First-principles data

Pt₂GaSi (Pmmn, No. 59) by r2SCAN => volume 16.3 Å³ per atom